Crystal  Functional  Remark  Result
amorphous B19Co63Cr5Fe13 alloy  r²SCAN  a learned potential made the glass  ρ 8.064 g/cm^3; average number of nearest neighbors per atom 12.247; average bond length 2.434 angstrom; formation energy 0.050 eV per atom
a-B2O3-SiO2-CaO (31.9 mol% SiO2 and 29.2 mol% CaO, balance B2O3)  r2SCAN+rVV10  a learned potential made the glass; the cells have voids  dielectric constant (electronic part) 2.44; ε(0) 5.73
a-Al0.8Sc0.12La0.08O1.5  r2SCAN+rVV10  a learned potential made the glass  dielectric constant (electronic part) 3.04; ε(0) 10.5
a-Al2O3-SiO2-HfO2-MgO (28.7 mol% HfO2, 19.8 mol% Al2O3 and 14.4 mol% MgO, balance SiO2)  r2SCAN with HSE06's shift  a learned potential made the glass  calculated E_g (Tauc) 5.973 eV; index of refraction at 633 nm 1.732